Relaxed structures from a DFT study of the reaction SiH2I2(g) → SiH2I* + I* (dissociative adsorption; SiH2I goes to the Ge rest atom and I to the Ge adatom) at an adatom and the nearest rest atom (bare Ge and bare Ge) on clean Ge(111)-2×2 with adatoms

They can include metastable forms and reference structures, such as a clean host or a free molecule. Learned potentials proposed many of the starting structures, and made any amorphous part.

A slab (Ge99H14I2Si), relaxed in r2SCAN+rVV10 with the first 36 atoms held:
116
Lattice="13.8573 0 0 6.9286 12.0007 0 0 0 30" pbc="T T F"
H 0 0 6
H 6.929 0 6
H 3.464 2 6
H 10.393 2 6
H 6.929 4 6
H 13.857 4 6
H 3.464 6 6
H 10.393 6 6
H 6.929 8.001 6
H 13.857 8.001 6
H 10.393 10.001 6
H 17.322 10.001 6
Ge 0 0 7.54
Ge 6.929 0 7.54
Ge 3.464 2 7.54
Ge 10.393 2 7.54
Ge 6.929 4 7.54
Ge 13.857 4 7.54
Ge 3.464 6 7.54
Ge 10.393 6 7.54
Ge 6.929 8.001 7.54
Ge 13.857 8.001 7.54
Ge 10.393 10.001 7.54
Ge 17.322 10.001 7.54
Ge 2.309 0 8.357
Ge 9.238 0 8.357
Ge 5.774 2 8.357
Ge 12.703 2 8.357
Ge 2.309 4 8.357
Ge 9.238 4 8.357
Ge 5.774 6 8.357
Ge 12.703 6 8.357
Ge 9.238 8.001 8.357
Ge 16.167 8.001 8.357
Ge 5.774 10.001 8.357
Ge 12.703 10.001 8.357
Ge 2.304 0.008 10.807
Ge 5.774 2 10.76
Ge 12.711 2.001 10.807
Ge 2.304 3.993 10.808
Ge 9.233 4.009 10.807
Ge 5.782 6 10.807
Ge 12.703 6.001 10.76
Ge 9.233 7.993 10.807
Ge 16.161 8.009 10.808
Ge 5.774 10 10.76
Ge 12.71 10.001 10.808
Ge 16.162 11.993 10.808
Ge 4.63 0.019 11.597
Ge 8.061 1.999 11.596
Ge 4.63 3.979 11.595
Ge 11.559 4.02 11.595
Ge 14.99 6 11.596
Ge 4.631 8.019 11.595
Ge 11.559 7.98 11.596
Ge 8.061 10 11.596
Ge 18.488 11.981 11.594
Ge 1.154 2 11.669
Ge 8.083 6.001 11.668
Ge 15.011 10 11.671
Ge 4.658 0.076 14.048
Ge 7.998 2.002 14.047
Ge 4.661 3.924 14.045
Ge 11.589 4.076 14.045
Ge 14.927 6.001 14.047
Ge 11.589 7.926 14.047
Ge 4.661 8.073 14.045
Ge 7.998 10.002 14.048
Ge 18.52 11.929 14.044
Ge 15.009 2.001 14.144
Ge 8.081 6.003 14.143
Ge 15.008 10.002 14.146
Ge 10.395 2 14.475
Ge 3.465 5.997 14.475
Ge 10.394 9.999 14.478
Ge 0.004 0.007 15.004
Ge 3.453 2 15.003
Ge 6.932 4.008 15
Ge 13.86 3.994 15.001
Ge 10.382 6 15.001
Ge 6.932 7.995 15.003
Ge 13.859 8.005 15.003
Ge 17.314 10.001 14.992
Ge 13.858 11.998 15.003
Ge 10.388 2.02 16.866
Ge 17.319 6.01 16.866
Ge 10.376 10.018 16.869
Ge 6.837 0.154 17.504
Ge 3.626 2.011 17.505
Ge 6.834 3.861 17.501
Ge 13.766 4.151 17.504
Ge 10.555 6.008 17.503
Ge 13.764 7.859 17.503
Ge 6.843 8.152 17.507
Ge 17.489 10.011 17.487
Ge 20.695 11.862 17.508
Ge 9.288 0.099 18.012
Ge 12.593 2.004 18.029
Ge 9.28 3.917 18.029
Ge 16.213 4.101 18.029
Ge 5.666 6.006 18.031
Ge 16.216 7.918 18.014
Ge 9.29 8.099 18.032
Ge 12.59 10.006 18.022
Ge 9.286 11.92 18.04
Ge 5.767 2.008 18.764
Ge 12.695 6.002 18.764
Ge 19.622 10.004 18.759
Ge 10.382 1.995 19.461
Ge 17.314 6.017 19.462
Ge 10.403 10.002 19.467
H 14.946 9.982 19.688
Si 15.327 9.99 21.115
H 16.795 9.993 21.289
I 7.45 0.013 22.087
I 14.399 7.969 22.112

A slab (Ge99H14I2Si), relaxed in r2SCAN+rVV10 with the first 36 atoms held:
116
Lattice="13.8573 0 0 6.9286 12.0007 0 0 0 30" pbc="T T F"
H 0 0 6
H 6.929 0 6
H 3.464 2 6
H 10.393 2 6
H 6.929 4 6
H 13.857 4 6
H 3.464 6 6
H 10.393 6 6
H 6.929 8.001 6
H 13.857 8.001 6
H 10.393 10.001 6
H 17.322 10.001 6
Ge 0 0 7.54
Ge 6.929 0 7.54
Ge 3.464 2 7.54
Ge 10.393 2 7.54
Ge 6.929 4 7.54
Ge 13.857 4 7.54
Ge 3.464 6 7.54
Ge 10.393 6 7.54
Ge 6.929 8.001 7.54
Ge 13.857 8.001 7.54
Ge 10.393 10.001 7.54
Ge 17.322 10.001 7.54
Ge 2.309 0 8.357
Ge 9.238 0 8.357
Ge 5.774 2 8.357
Ge 12.703 2 8.357
Ge 2.309 4 8.357
Ge 9.238 4 8.357
Ge 5.774 6 8.357
Ge 12.703 6 8.357
Ge 9.238 8.001 8.357
Ge 16.167 8.001 8.357
Ge 5.774 10.001 8.357
Ge 12.703 10.001 8.357
Ge 2.304 0.008 10.807
Ge 5.773 1.999 10.76
Ge 12.711 2 10.808
Ge 2.304 3.992 10.808
Ge 9.233 4.008 10.807
Ge 5.783 6 10.808
Ge 12.701 6 10.76
Ge 9.233 7.993 10.808
Ge 16.162 8.008 10.807
Ge 5.774 9.999 10.76
Ge 12.711 10.001 10.808
Ge 16.163 11.993 10.807
Ge 4.63 0.018 11.597
Ge 8.06 1.998 11.594
Ge 4.63 3.979 11.595
Ge 11.559 4.019 11.596
Ge 14.989 6 11.594
Ge 4.63 8.019 11.596
Ge 11.559 7.98 11.596
Ge 8.061 10 11.597
Ge 18.489 11.978 11.595
Ge 1.155 1.999 11.669
Ge 8.084 6 11.67
Ge 15.012 10.001 11.669
Ge 4.66 0.073 14.049
Ge 7.998 2 14.043
Ge 4.662 3.924 14.045
Ge 11.587 4.071 14.047
Ge 14.926 6.001 14.045
Ge 11.59 7.926 14.047
Ge 18.517 8.075 14.047
Ge 7.997 10.003 14.049
Ge 18.52 11.925 14.044
Ge 1.154 2 14.145
Ge 8.082 6.002 14.146
Ge 15.012 10.004 14.144
Ge 10.392 1.993 14.476
Ge 3.466 5.997 14.471
Ge 10.392 9.997 14.478
Ge 13.86 0.008 15.007
Ge 3.456 2 15.003
Ge 6.933 4.004 14.998
Ge 13.86 3.993 14.998
Ge 10.386 5.999 15.003
Ge 6.931 7.996 15.001
Ge 13.862 8.009 14.998
Ge 17.314 10.001 15.003
Ge 13.86 11.996 15.002
Ge 10.386 2.02 16.863
Ge 17.301 6.017 16.863
Ge 10.381 10.018 16.871
Ge 6.841 0.153 17.507
Ge 3.634 2.011 17.505
Ge 6.843 3.863 17.495
Ge 13.774 4.146 17.498
Ge 10.562 6.011 17.504
Ge 13.768 7.868 17.499
Ge 6.84 8.151 17.503
Ge 17.488 10.011 17.507
Ge 20.691 11.866 17.511
Ge 9.289 0.103 18.02
Ge 12.584 2.011 18.035
Ge 9.287 3.921 18.033
Ge 16.217 4.097 18.027
Ge 5.661 6.005 18.007
Ge 16.214 7.921 18.032
Ge 9.284 8.095 18.027
Ge 12.591 10.008 18.028
Ge 9.283 11.923 18.033
Ge 12.714 6.003 18.748
Ge 5.777 2.012 18.762
Ge 19.63 10.002 18.765
Ge 10.382 2.028 19.466
Ge 17.321 6.004 19.457
Ge 10.386 10.007 19.464
H 10.66 6.789 20.797
I 7.622 5.777 21.168
Si 9.916 6.173 21.914
I 11.064 4.107 22.534
H 9.871 7.039 23.109

A slab (Ge99H14I2Si), relaxed in r2SCAN+rVV10 with the first 36 atoms held:
116
Lattice="13.8573 0 0 6.9286 12.0007 0 0 0 30" pbc="T T F"
H 0 0 6
H 6.929 0 6
H 3.464 2 6
H 10.393 2 6
H 6.929 4 6
H 13.857 4 6
H 3.464 6 6
H 10.393 6 6
H 6.929 8.001 6
H 13.857 8.001 6
H 10.393 10.001 6
H 17.322 10.001 6
Ge 0 0 7.54
Ge 6.929 0 7.54
Ge 3.464 2 7.54
Ge 10.393 2 7.54
Ge 6.929 4 7.54
Ge 13.857 4 7.54
Ge 3.464 6 7.54
Ge 10.393 6 7.54
Ge 6.929 8.001 7.54
Ge 13.857 8.001 7.54
Ge 10.393 10.001 7.54
Ge 17.322 10.001 7.54
Ge 2.309 0 8.357
Ge 9.238 0 8.357
Ge 5.774 2 8.357
Ge 12.703 2 8.357
Ge 2.309 4 8.357
Ge 9.238 4 8.357
Ge 5.774 6 8.357
Ge 12.703 6 8.357
Ge 9.238 8.001 8.357
Ge 16.167 8.001 8.357
Ge 5.774 10.001 8.357
Ge 12.703 10.001 8.357
Ge 2.306 0.006 10.806
Ge 5.775 2 10.76
Ge 12.711 2 10.807
Ge 2.306 3.992 10.807
Ge 9.233 4.008 10.808
Ge 5.784 6 10.808
Ge 12.702 6 10.76
Ge 9.233 7.992 10.808
Ge 16.163 8.008 10.806
Ge 5.774 10.001 10.76
Ge 12.711 10 10.807
Ge 16.163 11.994 10.807
Ge 4.632 0.019 11.595
Ge 8.061 1.999 11.597
Ge 4.631 3.98 11.596
Ge 11.559 4.019 11.596
Ge 14.989 5.999 11.594
Ge 4.631 8.02 11.595
Ge 11.559 7.979 11.595
Ge 8.061 9.999 11.596
Ge 18.488 11.98 11.596
Ge 1.155 1.998 11.666
Ge 8.084 5.998 11.673
Ge 15.014 9.999 11.666
Ge 4.662 0.074 14.044
Ge 7.999 2.001 14.049
Ge 4.663 3.927 14.046
Ge 11.588 4.074 14.047
Ge 14.927 6 14.043
Ge 11.589 7.925 14.046
Ge 4.661 8.075 14.046
Ge 7.999 10.001 14.046
Ge 18.519 11.927 14.047
Ge 1.154 1.997 14.14
Ge 8.085 5.998 14.15
Ge 15.014 10.001 14.14
Ge 10.395 1.998 14.481
Ge 3.465 5.999 14.472
Ge 10.395 10 14.474
Ge 0.004 0.005 15.002
Ge 3.456 2 14.995
Ge 6.932 4.004 15.009
Ge 13.862 3.99 14.993
Ge 10.388 5.999 15.009
Ge 6.933 7.993 15
Ge 13.861 8.008 14.994
Ge 17.315 10 15.002
Ge 13.863 11.992 14.997
Ge 10.376 2.026 16.873
Ge 17.314 6.021 16.863
Ge 10.379 10.017 16.864
Ge 6.843 0.14 17.498
Ge 3.627 2.007 17.494
Ge 6.837 3.861 17.511
Ge 13.776 4.142 17.493
Ge 10.56 6.01 17.512
Ge 13.771 7.864 17.493
Ge 6.842 8.149 17.501
Ge 17.487 10.012 17.505
Ge 20.693 11.862 17.505
Ge 9.289 0.101 18.028
Ge 12.588 2.005 18.026
Ge 9.281 3.926 18.049
Ge 16.221 4.099 18.019
Ge 5.663 6.005 18.023
Ge 16.214 7.922 18.031
Ge 9.288 8.099 18.024
Ge 12.587 10 18.026
Ge 9.282 11.921 18.031
Ge 5.766 1.988 18.747
Ge 12.72 6 18.744
Ge 19.63 10.001 18.759
Ge 10.387 2.011 19.469
Ge 3.467 6.006 19.457
Ge 10.383 10.001 19.459
H 7.294 7.422 20.874
I 6.81 4.32 21.615
I 10.249 6.368 21.622
Si 7.829 6.519 21.918
H 7.53 7.013 23.277
